Simulation summary

Calculations on BaCu4As2 (Cmmm, orthorhombic) (+1.2% biaxial strain in the (100) plane) with DFT (r2SCAN) yield a calculated band gap of 0.00 eV.